Co3SeSn2S (R3m, No. 160) by DFT-PBE -> atomic volume 16 Å^3/atom